formula & symmetry & method & remark & energy of mixing from Sr4Zn3F14 and Ba4Zn3F14 in the P-62m structure [meV/atom] \\
\hline
Ba$_{3}$SrZn$_{3}$F$_{14}$ & P31m & HSE06 & doubtful: it includes the strain energy of another functional's geometry & -8.795 \\